Calculated properties

Formula & Symmetry & Case & Functional & Remark & Result \\
\hline
GaP & F-43m & Te on P's site at the intrinsic stacking fault on (111), charge +1 & PBEsol on rescaled r²SCAN geometries (VASP) & not checked against measurements; uncertain by about 0.005 eV from the potential step across the fault & dopant segregation energy at the site closest to the fault plane, taken from the side of the polar fault with the lower dopant energy, negative values meaning segregation is favored -0.043 eV \\
cubic indium phosphide & F-43m & H interstitial at the (111) intrinsic stacking fault, charge +1 & HSE06 on r²SCAN geometries (VASP) & not checked against measurements; uncertain by about 0.005 eV from the potential step across the fault & minimum segregation energy over sites in the planar fault, for the side of the polar fault on which the defect has the lower energy, negative if bound to the fault -0.047 eV \\
cubic silicon carbide & F-43m & H interstitial at an extrinsic (111) SF, charge +1 & PBEsol on r²SCAN geometries & not checked against measurements & ΔE_seg (most stable site in or adjacent to the polar fault vs. the side where the guest is lower in energy, < 0 if bound) 0.033 eV \\
W & Im-3m & Li on W's site at the top of the slip by 1/2[11-1] on (112) & PBEsol on r²SCAN geometries & not checked against measurements & E_seg at the site nearest the fault plane, negative for binding -0.566 eV \\